Computed values

## ordered Mg₀.₅Cd₀.₅Se [P3m1, no. 156], arsenic atom occupying a selenium lattice site (AsSe) (site 5 of 6), 1 of 24 replaced
r²SCAN results
a: 4.276 Å
c lattice constant: 20.97 Å
average bond length at the dopant site (4 nearest neighbors): 2.618 Å
volumetric strain based on volume per atom: 0.275 %